{"formula": "cubic Rh3 Ru1 Sr8", "sg": "Pm-3m", "xc": "HSE06 hybrid DFT", "volume per atom [A^3/atom]": 32.5}
{"formula": "CaAl2Si2-type BaCd2As2", "case": "at a pressure of 0.5 GPa", "xc": "DFT-LDA", "volume per atom [A^3/atom]": 25.7}
{"formula": "tetragonal ordered Cs0.5Rb0.5Au", "sg": "P4/mmm", "xc": "PET-OMAD-S (machine-learned potential)", "volume per atom [A^3/atom]": 34.3}
{"formula": "tetragonal Mg1 Se4 Si1 Tl2", "sg": "I-42m", "xc": "DFT (PBEsol)", "volume per atom [A^3/atom]": 25.6}